{"compound": "substrate-free ZrO2 film with a thickness of 5 cation layers, cut parallel to the (111) plane of the polar Pca21 crystal", "system": "polar axis: c, biaxial strain: -1.5%, adsorbates: none", "method": "r²SCAN+rVV10", "remark": "not checked against measurements; includes the effect of the field from its faces' net charge", "half the slab's total excess 2D stress along the 7.07 Å lattice vector (tensile positive) [N/m]": 3.10, "half the slab's total excess 2D stress perpendicular to the 7.07 Å lattice vector (tensile positive) [N/m]": 4.27, "per-face excess shear stress magnitude along the 7.07 Å cell vector [N/m]": 0.18}